Calculations on fluorite-type PtAl<sub>2</sub> (-1.2% strain applied along the [111] axis) with rVV10+SOC (remark: without LO-TO splitting) yield a maximum zone-center phonon frequency (no LO-TO splitting) of 277 1/cm.